Computed values

Ir2PtZr [P4/mmm, no. 123]; GGA-PBEsol; density of states N(E) averaged over approximately E_F ± 0.2 eV: 0.458 states/eV per atom; average Fermi velocity: 6.042 10⁵ m/s; G_H: 168.1 GPa; Hill-averaged Young's modulus: 421.1 GPa; elastic stiffness coefficient c11: 462.0 GPa; elastic stiffness coefficient c12: 184.3 GPa
AuPdY2 [Fm-3m, no. 225]; vdW-DF3-opt2; density of states N(E) averaged over approximately E_F ± 0.2 eV: 0.717 states/eV per atom; average Fermi velocity: 5.283 10⁵ m/s
Ag2CuSbTe4 [I-42m]; r2SCAN+rVV10; density of states N(E) averaged over approximately E_F ± 0.2 eV: 0.344 states/eV per atom
NbPd2 [Immm, no. 71], at 6 GPa; HSE06 hybrid DFT; density of states N(E) averaged over approximately E_F ± 0.2 eV: 0.472 states/eV per atom; average Fermi velocity: 6.976 10⁵ m/s
La4Sc [R-3m]; GGA-PBEsol; density of states N(E) averaged over approximately E_F ± 0.2 eV: 1.681 states/eV per atom; G_H: 18.08 GPa; Hill-averaged Young's modulus: 45.11 GPa; elastic stiffness coefficient c11: 59.90 GPa; elastic stiffness coefficient c12: 18.49 GPa; elastic stiffness coefficient c13: 11.92 GPa
AlIn2P3 [Cm, no. 8]; DFT-LDA; density of states N(E) averaged over approximately E_F ± 0.2 eV: 0.354 states/eV per atom
HP-LaPdSn, +4.5% [11-20] uniaxial strain; DFT-LDA; density of states N(E) averaged over approximately E_F ± 0.2 eV: 0.307 states/eV per atom
ZrNb2C [Cmmm]; r2SCAN+SOC; density of states N(E) averaged over approximately E_F ± 0.2 eV: 0.555 states/eV per atom; average Fermi velocity: 3.483 10⁵ m/s
Al3Cu [P-3m1, no. 164]; HSE06 hybrid DFT; density of states N(E) averaged over approximately E_F ± 0.2 eV: 0.314 states/eV per atom; average Fermi velocity: 9.776 10⁵ m/s
VTiCN [R3m]; r2SCAN meta-GGA; density of states N(E) averaged over approximately E_F ± 0.2 eV: 0.413 states/eV per atom; average Fermi velocity: 4.340 10⁵ m/s; free-carrier plasma energy averaged over all directions: 5.054 eV; free-carrier plasma energy in the ab plane: 5.492 eV; free-carrier plasma energy in the c direction: 4.036 eV; direction-averaged resistivity scaling figure of merit (ρ_0λ): 9.501 10⁻¹⁶ Ω m²
Mo2NbV [P4/mmm, no. 123]; HSE06 hybrid DFT; density of states N(E) averaged over approximately E_F ± 0.2 eV: 0.574 states/eV per atom; average Fermi velocity: 7.212 10⁵ m/s; G_H: 63.03 GPa; Hill-averaged Young's modulus: 173.9 GPa; elastic stiffness coefficient c11: 323.4 GPa; elastic stiffness coefficient c12: 240.4 GPa
BiIn3S2Te4 [R3m, no. 160], fixed BiSc3S2Te4 cell; SG4; density of states N(E) averaged over approximately E_F ± 0.2 eV: 0.208 states/eV per atom
Ir2Mg3RhSn3 [P-62m, no. 189], fixed Mg3Ir2RhGa3 cell; GGA-PBEsol; density of states N(E) averaged over approximately E_F ± 0.2 eV: 0.382 states/eV per atom
Ag2CaIn [P4/mmm, no. 123]; HSE06 hybrid DFT; density of states N(E) averaged over approximately E_F ± 0.2 eV: 0.366 states/eV per atom; G_H: 20.25 GPa; Hill-averaged Young's modulus: 53.36 GPa; elastic stiffness coefficient c11: 78.25 GPa; elastic stiffness coefficient c12: 30.61 GPa; elastic stiffness coefficient c13: 39.58 GPa
Hf3NbCN3 [P3m1], on the lattice of Hf3ZrCN3; AM05; density of states N(E) averaged over approximately E_F ± 0.2 eV: 0.230 states/eV per atom
HfPd2Pt [P4/mmm, no. 123]; HSE06 hybrid DFT; density of states N(E) averaged over approximately E_F ± 0.2 eV: 0.099 states/eV per atom; G_H: 104.7 GPa; Hill-averaged Young's modulus: 269.4 GPa; elastic stiffness coefficient c11: 322.9 GPa; elastic stiffness coefficient c12: 169.4 GPa; elastic stiffness coefficient c13: 148.9 GPa
AlCaGaLa [F-43m, no. 216]; LAK; density of states N(E) averaged over approximately E_F ± 0.2 eV: 0.621 states/eV per atom; average Fermi velocity: 5.388 10⁵ m/s
CuGa2Hf [P4/mmm, no. 123]; r2SCAN+D3(BJ)-ATM; density of states N(E) averaged over approximately E_F ± 0.2 eV: 0.297 states/eV per atom; average Fermi velocity: 7.176 10⁵ m/s
InAu2Bi [Pm], at 2 GPa; GGA-PBEsol; density of states N(E) averaged over approximately E_F ± 0.2 eV: 0.388 states/eV per atom; average Fermi velocity: 9.500 10⁵ m/s
C5MoSi3Ti [P3m1, no. 156]; r2SCAN meta-GGA; density of states N(E) averaged over approximately E_F ± 0.2 eV: 0.299 states/eV per atom
CdPbSb2 [I-42d]; r2SCAN meta-GGA; density of states N(E) averaged over approximately E_F ± 0.2 eV: 0.075 states/eV per atom
Co2Lu2Mn [Immm, no. 71]; DFT-LDA; density of states N(E) averaged over approximately E_F ± 0.2 eV: 1.005 states/eV per atom; spin polarisation in the vicinity of the Fermi level: 2.76 %; largest atomic spin magnetic moment: 1.736 Bohr magnetons
NNb2Ru [P-6m2, no. 187]; GGA-PBEsol; density of states N(E) averaged over approximately E_F ± 0.2 eV: 0.959 states/eV per atom; average Fermi velocity: 2.873 10⁵ m/s; free-carrier plasma energy averaged over all directions: 4.712 eV; free-carrier plasma energy in the ab plane: 5.264 eV; free-carrier plasma energy in the c direction: 3.345 eV; direction-averaged resistivity scaling figure of merit (ρ_0λ): 7.525 10⁻¹⁶ Ω m²
C11b PdTi2, -2.25% [100] uniaxial strain; PBEsol+SOC; density of states N(E) averaged over approximately E_F ± 0.2 eV: 0.699 states/eV per atom; average Fermi velocity: 3.757 10⁵ m/s
Pt2ScZn3 [P6/mmm, no. 191], -0.5% (0001) biaxial strain; HISS; density of states N(E) averaged over approximately E_F ± 0.2 eV: 0.476 states/eV per atom; elastic strain energy: 0.601 meV per atom; direction-averaged in-plane stress σ_ip (positive for tension): -1.159 GPa
LaPt5Al2 [I4/mmm]; SG4; density of states N(E) averaged over approximately E_F ± 0.2 eV: 0.272 states/eV per atom
HfPt2Se3Te3 [P3m1, no. 156]; r2SCAN meta-GGA; density of states N(E) averaged over approximately E_F ± 0.2 eV: 0.215 states/eV per atom
ZrRuFePb [F-43m]; GGA-PBEsol; density of states N(E) averaged over approximately E_F ± 0.2 eV: 0.263 states/eV per atom; average Fermi velocity: 2.168 10⁵ m/s; G_H: 85.95 GPa; Hill-averaged Young's modulus: 223.5 GPa; elastic stiffness coefficient c11: 296.1 GPa; elastic stiffness coefficient c12: 131.7 GPa
Nb2Si2V [P4/mbm, no. 127]; r2SCAN meta-GGA; density of states N(E) averaged over approximately E_F ± 0.2 eV: 0.673 states/eV per atom
Nb2PtAu [Cmmm]; DFT-LDA; density of states N(E) averaged over approximately E_F ± 0.2 eV: 0.663 states/eV per atom; average Fermi velocity: 5.003 10⁵ m/s
ordered NbW0.5Mo0.5 [P4mm, no. 99]; GGA-PBEsol; density of states N(E) averaged over approximately E_F ± 0.2 eV: 0.578 states/eV per atom; average Fermi velocity: 7.513 10⁵ m/s; G_H: 91.20 GPa; Hill-averaged Young's modulus: 242.6 GPa; elastic stiffness coefficient c11: 406.9 GPa; elastic stiffness coefficient c12: 163.2 GPa
ZnZr3 [Pmmm, no. 47]; HISS; density of states N(E) averaged over approximately E_F ± 0.2 eV: 0.963 states/eV per atom